First-principles data

We ran SevenNet-l3i5 (machine-learned potential) on YSc2GaN4 (R3m) (R3m order with 30% unlike pairs) and found that its configurational energy relative to the ordered R3m structure containing 20% unlike pairs is 7.605 meV atom⁻¹.